Zr2TiNb6 (Fmmm, orthorhombic); PET-OMat-S (machine-learned potential); ΔE_f: 0.0 eV/atom